DFT results

We ran G0W0 from r2SCAN on aluminium antimonate (P-421m, no. 113) and found that its calculated excess of the least direct gap over the band gap by G0W0, before the exciton is 0.00 eV.
When AsS2 (P21) is calculated with G0W0 from r2SCAN, the calculated excess of the least direct gap over the band gap by G0W0, before the exciton is 0.00 eV.
When SnCaRb2O4 (Pbcm, no. 57) is calculated with G0W0 from r2SCAN, the calculated excess of the least direct gap over the band gap by G0W0, before the exciton is 0.03 eV.
When strontium orthoarsenate (R-3m, no. 166) is calculated with G0W0 from r2SCAN, the calculated excess of the least direct gap over the band gap by G0W0, before the exciton is 0.06 eV.
When MgBi2S4 (Fd-3m, no. 227) is calculated with G0W0 from r2SCAN, the calculated excess of the least direct gap over the band gap by G0W0, before the exciton is 0.42 eV.
We ran G0W0 from r2SCAN on HgSc2HfS6 (C2/m) and found that its calculated excess of the least direct gap over the band gap by G0W0, before the exciton is 0.00 eV.
When Zn2SiO4 (Pbca) is calculated with G0W0 from r2SCAN, the calculated excess of the least direct gap over the band gap by G0W0, before the exciton is 0.00 eV.
We ran G0W0 from r2SCAN on CdCa2O3 (C2/m, no. 12) and found that its calculated excess of the least direct gap over the band gap by G0W0, before the exciton is 0.27 eV.
We ran G0W0 from r2SCAN on Mo6Li12O23Se (P1, no. 1) and found that its calculated excess of the least direct gap over the band gap by G0W0, before the exciton is 0.04 eV.
When Sn2(AsO4)(PO4)(OH)2·2H2O (P1, no. 1) is calculated with G0W0 from r2SCAN, the calculated excess of the least direct gap over the band gap by G0W0, before the exciton is 0.02 eV.
When 15R-carborundum (R3m, no. 160) is calculated with G0W0 from r2SCAN, the calculated excess of the least direct gap over the band gap by G0W0, before the exciton is 1.42 eV.
We ran G0W0 from r2SCAN on Zn8Mg31PbO40 (I4/m, no. 87) and found that its calculated excess of the least direct gap over the band gap by G0W0, before the exciton is 0.18 eV.
We ran G0W0 from r2SCAN on GaCdMgLiO4 (Pc, no. 7) and found that its calculated excess of the least direct gap over the band gap by G0W0, before the exciton is 0.03 eV.
When C3S (P63mc, no. 186) is calculated with G0W0 from r2SCAN, the calculated excess of the least direct gap over the band gap by G0W0, before the exciton is 0.00 eV.
We ran G0W0 from r2SCAN on indium oxide chloride (Pmmn, no. 59) and found that its calculated excess of the least direct gap over the band gap by G0W0, before the exciton is 0.27 eV.
We ran G0W0 from r2SCAN on Al3BaLiN4 (Cm, no. 8) and found that its calculated excess of the least direct gap over the band gap by G0W0, before the exciton is 0.07 eV.
When AuLi5O4 (C2/m, no. 12) is calculated with G0W0 from r2SCAN, the calculated excess of the least direct gap over the band gap by G0W0, before the exciton is 0.04 eV.
We ran G0W0 from r2SCAN on Cd2Zn2S4HBr (P21/m, no. 11) and found that its calculated excess of the least direct gap over the band gap by G0W0, before the exciton is 0.00 eV.
When Cs2GeTeSe2 (C2/m) is calculated with G0W0 from r2SCAN, the calculated excess of the least direct gap over the band gap by G0W0, before the exciton is 0.07 eV.
We ran G0W0 from r2SCAN on chalcopyrite-type ZGP and found that its calculated excess of the least direct gap over the band gap by G0W0, before the exciton is 0.11 eV.